As$_{2}$Se$_{3}$ (arsenic triselenide), S$_{Se}$ center (3-fold site) in a sheet, on 1 of 27 sublattice sites by PBEsol+D3 (remark: doubtful: it includes the strain energy of another functional's geometry) => substitution energy -0.1 eV
InBi (space group P4/nmm), Ru substituting for In, 1 in 16 by PBEsol (remark: doubtful) => substitution energy 1.3 eV
CdHg6SeTe6 (space group Imm2), In substituting for Hg (site 1 of 3), 1 in 12 by SevenNet-l3i5 (machine-learned potential) => substitution energy -0.3 eV
TiMoC (space group R3m, no. 160), Ta$_{Mo}$ center (site 2 of 2), on 1 of 8 sublattice sites by MS-PBEl (remark: doubtful: it includes the strain energy of another functional's geometry) => substitution energy -0.4 eV
orthorhombic MnAl$_{6}$, Li$_{Al}$ center (site 1 of 3), on 1 of 24 sublattice sites by rMS-RPBEl (remark: doubtful: it includes the strain energy of another functional's geometry) => substitution energy 0.6 eV
Ag$_{2}$AlTe$_{3}$ (space group Cc, no. 9), Sb$_{Te}$ center (site 3 of 3), on 1 of 18 sublattice sites by WC (remark: doubtful: it includes the strain energy of another functional's geometry) => substitution energy 0.2 eV
ZnHfN$_{2}$ (space group P3m1, no. 156), Si$_{N}$ center (6-fold site), on 1 of 18 sublattice sites by r2SCAN+D3(BJ) (remark: doubtful: it includes the strain energy of another functional's geometry) => substitution energy 4.7 eV
InSn$_{2}$Sb$_{3}$ (space group I4/mmm, no. 139), Te$_{Sb}$ center (next to 1 In and 5 Sn), on 1 of 15 sublattice sites by LDA (remark: doubtful: it includes the strain energy of another functional's geometry) => substitution energy -0.5 eV
Hf3Au2Al (space group Fd-3m), Ag substituting for Au, 1 in 8 by mBEEF (remark: doubtful: it includes the strain energy of another functional's geometry) => substitution energy 1.2 eV
LaAl$_{3}$Ge$_{2}$ (space group P6$_{3}$/mmc, no. 194), Zn$_{Al}$ center (7-fold site), on 1 of 18 sublattice sites by HSE06 => substitution energy 0.0 eV
Y4CuSn8 (space group Pmm2), Sc substituting for Y (site 3 of 4), 1 in 8 by HSE06 => substitution energy 0.6 eV
In$_{2}$Ga$_{2}$NSb$_{3}$ (space group C2, no. 5), C$_{N}$ center, on 1 of 4 sublattice sites by LDA (remark: doubtful: it includes the strain energy of another functional's geometry) => substitution energy 2.3 eV